{"compound": "MoC (molybdenum monocarbide)", "space_group": "P6̄m2, No. 187", "system": "cobalt replacing molybdenum, element-rich limits at μi = μi(pure element) or where a vacancy formation energy reaches zero, other compounds neglected", "method": "optB86b-vdW on r²SCAN geometries", "remark": "not checked against measurements", "solution energy of Co under Mo-rich conditions, relative to bulk Co [eV]": 2.37, "solution energy of Co under C-rich conditions, relative to bulk Co [eV]": 1.92}
{"compound": "non-crystalline InGaZnO₄ formed by cooling at 270 kelvin per picosecond", "system": "Ga atom (with a share of the trapped electrons; neighbours O at 1.83, 1.84 and 1.91 Å; nearest metal Ga at 2.45 Å; 1.44 Å from the defect) at an O vacancy (charge 0; the missing O was bonded to 1 In and 2 Ga; nearest metals Ga at 1.4 Å, Ga at 1.5 Å, In at 2.3 Å, In at 3.3 Å and In at 3.7 Å)", "method": "r2SCAN", "remark": "not checked against measurements; a learned potential made the glass; includes a lasting rearrangement of the glass; with the core hole its sign may differ", "Ga 1s BE shift (initial state only) vs. mean Ga BE of the defect-free film [eV]": 0.08, "initial-state Ga 1s core-level shift (CLS) from the same atom's binding energy in the pristine structure [eV]": 0.39}
{"compound": "gas-phase dissociative ionization e⁻ + Zr(NEtMe)3 → Zr(NEtMe)2⁺ (rearranged) + NEtMe + 2 e⁻", "method": "PBE0-D3(BJ)//ωB97X-D3(BJ)", "remark": "not checked against measurements", "thermochemical threshold at 0 K [eV]": 8.73}
{"compound": "a-In–Ga–Zn–O with cation ratio In:Ga:Zn = 3:2:1", "system": "O atom (neighbours Ga at 1.82 Å (which has 3 O), Ga at 1.89 Å (4 O), In at 2.12 Å (6 O); 3.03 Å from the defect) at an O vacancy (charge +1; the missing O was bonded to 1 In and 2 Ga; nearest metals In at 2.1 Å, Ga at 2.2 Å, Ga at 2.4 Å, Ga at 3.2 Å and In at 3.8 Å)", "method": "r2SCAN", "remark": "a learned potential made the glass; this form is never the stable one in HSE06", "Ns↑ − Ns↓ in the atom's PAW sphere [electrons]": 0.008, "p-orbital spin population in the atom's PAW sphere [electrons]": 0.052}
{"compound": "amorphous HfO₂ film surface with an areal OH density of 6.7/nm²", "system": "reaction O-[C4H12NSi]* + HfCl4 → O-HfCl3* + [C4H12NSi]Cl at a full inhibitor layer of bis(dimethylamino)dimethylsilane (bound by SiMe2(NMe2)2 + H* → SiC4H12N* + C2H7N; 1.7 per nm²), 1.19 nm² periodic slab, gas held at 10 Pa", "method": "transition-state theory on r²SCAN+rVV10", "remark": "not checked against measurements; an unconfirmed saddle; one patch of a glass that a learned potential made; with estimated vibrations", "base-10 logarithm of the per-site net rate in s⁻¹ at 150 °C, assuming no competing reactions": -24.5, "base-10 logarithm of the per-site net rate in s⁻¹ at 250 °C, assuming no competing reactions": -17.4, "base-10 logarithm of the per-site net rate in s⁻¹ at 350 °C, assuming no competing reactions": -12.5}
{"compound": "interstitial H at the coincidence interface of Si-terminated CoSi2(111) with two sheets of graphene", "system": "most stable site, one solute atom per 1.10 nm², matched at 3:7 surface cells, rotated by 10.9°, graphene strained by 0.1% and 0.1%", "method": "r²SCAN+rVV10", "remark": "an idealized interface, with no sites tried inside the graphene", "solute-to-nearest-Co distance for the H solute [angstrom]": 1.58, "solute-to-nearest-Si distance for the H solute [angstrom]": 1.73, "Bader partial charge of the H impurity atom [e]": -0.45, "Hirshfeld magnetic moment on the H solute atom [μB]": 0.00, "Voronoi volume of the H solute [Å^3]": 14.7}
{"compound": "gas-phase reaction SnH3(NH2) → SnH2 + NH3", "method": "CCSD(T)//PBE0-D3(BJ)", "remark": "not checked against measurements", "molar enthalpy of reaction, Δ_rH_m, at 298 K [kJ/mol]": 62.6}
{"compound": "a single Pd adatom on one layer of pseudomorphic Pd on W(110)", "method": "r²SCAN+rVV10", "remark": "not checked against measurements; the added element's arrangement is assumed", "activation energy for adatom hopping along the easiest direction [eV]": 0.325}
{"compound": "O interstitial near the amorphous Al₂O₃/amorphous InGaZnO₄ interface", "system": "site in a-InGaZnO₄ at 0.5 Å from interface no. 1, bound to 1 O in the +2 state and to 2 Ga plus 1 Zn in the -2 state", "method": "HISS", "remark": "one site in one model; includes a wider rearrangement of the stack; the defect moves or rebonds away from this site; the same calculation in HSE06 missed its lab check", "effective electron correlation energy, U_eff, of the defect in charge state 0 [eV]": 0.86}
{"compound": "an isolated pair of neutral In and Ta atoms", "system": "lowest electronic state found, head-on collision, by centre-of-mass energy", "method": "scalar-relativistic LDA", "remark": "not checked against measurements; lacks spin-orbit coupling, which matters here", "distance of closest approach r0 at E = 1 eV [angstrom]": 2.053, "distance of closest approach r0 at E = 3 eV [angstrom]": 1.945, "distance of closest approach r0 at E = 10 eV [angstrom]": 1.750, "distance of closest approach r0 at E = 30 eV [angstrom]": 1.509, "distance of closest approach r0 at E = 100 eV [angstrom]": 1.223}
{"compound": "[Ni(OH)₂(H₂O)₄]⁺/⁰ couple in water", "method": "ωB97M-V/SMD//B3LYP-D4 with no outer waters and a literature proton hydration energy", "remark": "this method missed its lab check; the method's mean absolute error on like measurements is 0.49 V", "standard potential E° vs. SHE [V]": 1.62}
{"compound": "reaction Ru(PhEt)(chd)* → Ru(cyclo[CH2CHCHCHCHCH])(PhEt)* + H* on Ru(0001) precovered with 7.5 O per nm²", "system": "1.59 nm² cell, PhEt: ethylbenzene, chd: 1,3-cyclohexadiene", "method": "harmonic transition-state theory on rev-vdW-DF2", "remark": "this method missed its lab check on clean surfaces' barriers; any barrier to entering the layer is left out; may be too fast, as any rise to the separated fragments isn't counted", "log10(sr) at 300 °C, with sr the reactive sticking coefficient without blocking by the layer": 0.0}